First-principles data

Within DFT (r2SCAN), a triply Ge-backbonded Ge dangling-bond defect with additional F close to where Al$_{2}$O$_{3}$ meets the (001) face of germanium (d = 0.3 Å into Ge, interface 1: upper Ge(001)/Al$_{2}$O$_{3}$) (remark: one site in one model; shallow levels aren't counted; a lower structure may be missing; the passivant also bonds to other atoms; includes a wider rearrangement of the stack) is found to have a charge state of lowest formation energy over the whole Ge band gap of 0.00 e. Within TASK, an O dangling bond on a single Ge near the GeO$_{2}$/Ge(001) interface (model 2) (4.3 angstroms inside the GeO$_{2}$ (amorphous) from interface 2) (remark: one site in one model; shallow levels aren't counted) is found to have a charge state of lowest formation energy over the whole Ge band gap of -1 e. Within hybrid DFT (HSE06), a Si dangling bond (backed by two O and one Ge) near the interface of SiO2 on Ge(001) (1.1 angstroms inside the SiO$_{2}$ (amorphous) from interface 2) (remark: one site in one model; shallow levels aren't counted) is found to have a charge state of lowest formation energy over the whole Ge band gap of 1 e.